[r2SCAN+rVV10] SiMe3(OMe) adsorbed on Ir(111), with a quarter layer of O in fcc hollows (2×2), coverage 0.98 per nm², intact (remark: a bond of the surface opens): shortest adsorbate–surface O–Ir distance = 2.46 Å, maximum adsorption-induced Si–O bond length change = 0.050 Å, maximum adsorption-induced C–O bond length change = 0.020 Å, maximum adsorption-induced C–H bond length change = 0.017 Å